DFT results

Formula, Symmetry, Method, Average distance from Ni to its 4 nearest neighbors [Å]
Ni3PdO4, Fmmm, r²SCAN, 1.878
orthorhombic Ba2Al3NiGe4, #21, GGA-PBEsol, 2.461